Formula & Case & Theory & Remark & Result \\
\hline
splitting of surface-bound SiI$_{3}$OC(CH$_{3}$)(CHC(CH$_{3}$)(O)) into acac* and SiI$_{3}$* on the Ni/Si-terminated (111) facet of NiSi & acac: acetylacetonate & harmonic transition-state theory on RPBE//rev-vdW-DF2 & a lower, chelated state may have been missed; only an estimate, as no saddle converged & log₁₀ of the forward rate constant k$_{f}$ (s⁻¹) at 200 °C 5.2; log₁₀ of the forward rate constant k$_{f}$ (s⁻¹) at 300 °C 6.5; log₁₀ of the forward rate constant k$_{f}$ (s⁻¹) at 400 °C 7.5 \\
the reaction Ti(CH3CH(CH3)O)(CH3C(CH3)O)* → Ti(CH3CH(CH3)O)* + CH3C(CH3)O* on N/Ti-terminated TiN(100) & - & harmonic transition-state theory on r²SCAN+rVV10//rev-vdW-DF2 & the same calculation in rev-vdW-DF2 missed its lab check on barriers & log₁₀ of the forward rate constant k$_{f}$ (s⁻¹) at 200 °C -13.9; log₁₀ of the forward rate constant k$_{f}$ (s⁻¹) at 300 °C -8.7; log₁₀ of the forward rate constant k$_{f}$ (s⁻¹) at 400 °C -5.1; log10 of the reverse reaction rate per site in s⁻¹ at unit coverages and 300 °C 7.5 \\
HCOOH(a) → COOH(a) + H(a) on the Ni(111) facet & - & harmonic transition-state theory on rev-vdW-DF2 & this method missed its lab check on barriers & log₁₀ of the forward rate constant k$_{f}$ (s⁻¹) at 200 °C 8.0; log₁₀ of the forward rate constant k$_{f}$ (s⁻¹) at 300 °C 8.8; log₁₀ of the forward rate constant k$_{f}$ (s⁻¹) at 400 °C 9.3; log10 of the reverse reaction rate per site in s⁻¹ at unit coverages and 300 °C 5.1; log10 of the fraction of gas-phase collisions with the surface that lead to reaction at 300 °C -2.0 \\
elementary step SiH$_{4}$(ads) + I(ads) → SiH$_{3}$(ads) + HI(ads) on tetragonal MoSi$_{2}$(112) with Si termination & - & harmonic transition-state theory on optB88-vdW//rev-vdW-DF2 & the same calculation in rev-vdW-DF2 missed its lab check on barriers & log10 of the forward rate constant in site⁻¹ s⁻¹ at 200 °C and unit coverages -0.5; log10 of the forward rate constant in site⁻¹ s⁻¹ at 300 °C and unit coverages 1.6; log10 of the forward rate constant in site⁻¹ s⁻¹ at 400 °C and unit coverages 3.0; log10 of the reverse reaction rate per site in s⁻¹ at unit coverages and 300 °C 8.3 \\
surface reaction CH$_{3}$NHCH* → CH$_{3}$NHC* + H* on the Si-terminated MnP-type RhSi(011) surface (axes b < a < c) & - & harmonic transition-state theory on rev-vdW-DF2 & this method missed its lab check on barriers & log₁₀ of the forward rate constant k$_{f}$ (s⁻¹) at 200 °C -0.4; log₁₀ of the forward rate constant k$_{f}$ (s⁻¹) at 300 °C 1.9; log₁₀ of the forward rate constant k$_{f}$ (s⁻¹) at 400 °C 3.6; log10 of the reverse reaction rate per site in s⁻¹ at unit coverages and 300 °C 6.0 \\
the reaction IrCp(CO)* → Ir(Cp)* + CO* on Ir(211) & - & harmonic transition-state theory on rev-vdW-DF2 & this method missed its lab check on barriers & log₁₀ of the forward rate constant k$_{f}$ (s⁻¹) at 200 °C 7.0; log₁₀ of the forward rate constant k$_{f}$ (s⁻¹) at 300 °C 8.1; log₁₀ of the forward rate constant k$_{f}$ (s⁻¹) at 400 °C 8.8; log10 of the reverse reaction rate per site in s⁻¹ at unit coverages and 300 °C 3.5 \\
scission of surface-bound Ru(CO)$_{2}$ into surface-bound Ru(CO) and CO on Ru(0001) predosed with O to 11.8 atoms/nm² & 1.02 nm² cell & harmonic transition-state theory on r²SCAN+rVV10//rev-vdW-DF2 & the same calculation in rev-vdW-DF2 missed its lab check on clean surfaces' barriers; the barrier may be too high, as the path starts above the reactants' lowest state; the saddle has no imaginary mode on a rigid slab; the barrier may be too low, as DFT didn't follow the whole path & log₁₀ of the forward rate constant k$_{f}$ (s⁻¹) at 200 °C 4.2; log₁₀ of the forward rate constant k$_{f}$ (s⁻¹) at 300 °C 5.6; log₁₀ of the forward rate constant k$_{f}$ (s⁻¹) at 400 °C 6.6; log10 of the reverse reaction rate per site in s⁻¹ at unit coverages and 300 °C 5.4 \\
decomposition of adsorbed SiH$_{2}$Cl to adsorbed SiH$_{2}$ and adsorbed Cl on silicon-terminated TiSi(210) (indexed with b < c < a) & - & harmonic transition-state theory on r²SCAN+rVV10//rev-vdW-DF2 & the same calculation in rev-vdW-DF2 missed its lab check on barriers & log₁₀ of the forward rate constant k$_{f}$ (s⁻¹) at 200 °C 12.0; log₁₀ of the forward rate constant k$_{f}$ (s⁻¹) at 300 °C 12.1; log₁₀ of the forward rate constant k$_{f}$ (s⁻¹) at 400 °C 12.2; log10 of the reverse reaction rate per site in s⁻¹ at unit coverages and 300 °C 10.4 \\
dissociation of adsorbed H$_{2}$ into 2 adsorbed H atoms on Rh(111) at an O precoverage of 9.9 nm⁻² & 1.01 nm² cell & harmonic transition-state theory on rev-vdW-DF2 & this method missed its lab check on clean surfaces' barriers; the layer rearranges into a higher form than its reference, and a lower one may exist; the search may have missed a lower arrangement of the layer; getting through the layer probably has a higher barrier & log₁₀ of the forward rate constant k$_{f}$ (s⁻¹) at 200 °C 6.4; log₁₀ of the forward rate constant k$_{f}$ (s⁻¹) at 300 °C 7.0; log₁₀ of the forward rate constant k$_{f}$ (s⁻¹) at 400 °C 7.5; log10 of the reverse reaction rate per site in s⁻¹ at unit coverages and 300 °C 9.8; decadic logarithm of the reactive sticking coefficient at 300 °C in the absence of blocking by the layer -4.8 \\
the reaction BH2Br* → BHBr* + H* on W(110) & - & harmonic transition-state theory on r²SCAN+rVV10//rev-vdW-DF2 & the same calculation in rev-vdW-DF2 missed its lab check on barriers & log₁₀ of the forward rate constant k$_{f}$ (s⁻¹) at 200 °C 9.6; log₁₀ of the forward rate constant k$_{f}$ (s⁻¹) at 300 °C 10.3; log₁₀ of the forward rate constant k$_{f}$ (s⁻¹) at 400 °C 10.9; log10 of the reverse reaction rate per site in s⁻¹ at unit coverages and 300 °C 7.6; log10 of the fraction of gas-phase collisions with the surface that lead to reaction at 300 °C 0.0 \\
surface reaction AlI* ⟶ Al* + I* on the Al/Ir-terminated IrAl(110) slab & - & harmonic transition-state theory on r²SCAN+rVV10//rev-vdW-DF2 & the same calculation in rev-vdW-DF2 missed its lab check on barriers & log₁₀ of the forward rate constant k$_{f}$ (s⁻¹) at 200 °C 5.4; log₁₀ of the forward rate constant k$_{f}$ (s⁻¹) at 300 °C 6.6; log₁₀ of the forward rate constant k$_{f}$ (s⁻¹) at 400 °C 7.4; log10 of the reverse reaction rate per site in s⁻¹ at unit coverages and 300 °C 8.7; log10 of the fraction of gas-phase collisions with the surface that lead to reaction at 300 °C 0.0 \\
SiHCl* → SiCl* + H* on the Si-terminated Mo$_{5}$Si$_{3}$(110) surface & - & harmonic transition-state theory on RPBE//rev-vdW-DF2 & - & log₁₀ of the forward rate constant k$_{f}$ (s⁻¹) at 200 °C 8.6; log₁₀ of the forward rate constant k$_{f}$ (s⁻¹) at 300 °C 9.3; log₁₀ of the forward rate constant k$_{f}$ (s⁻¹) at 400 °C 9.8; log10 of the reverse reaction rate per site in s⁻¹ at unit coverages and 300 °C 7.2 \\